DFT results

Task: estimate the optB88-vdW//rev-vdW-DF2 result for cyclo[C(CH$_2$CH$_3$)(SiI$_2$)CHCHCHCH] on the Ni termination of δ-Ni$_2$Si(100) (cell axes b < a < c) (remark: the same calculation in rev-vdW-DF2 missed its lab check; some starts fell apart, so it may be short-lived).
Answer: formation energy relative to CH$_4$(g), SiH$_4$(g), HI(g) and H$_2$(g) 2.34 eV